{"compound": "V2Ru2Ga(001) surface", "space_group": "Cmcm, no. 63", "system": "8.3 Å film", "method": "MS-PBEl", "E_vac − E_F [eV]": 4.69}
{"compound": "ScTi2Co3(110) surface", "space_group": "P4/mmm, no. 123", "system": "8.4 Å film", "method": "PBEsol", "E_vac − E_F [eV]": 4.05}
{"compound": "Ta2Nb(100) surface", "space_group": "I4/mmm, no. 139", "system": "8.2 Å film", "method": "r2SCAN+SOC", "E_vac − E_F [eV]": 3.63}
{"compound": "Zr3TiTe8", "system": "substitutional Bi impurity at the Te site (next to 1 Ti and 2 Zr) in a sheet, 1 in 24", "method": "HSE06", "E_vac − E_F [eV]": 5.13}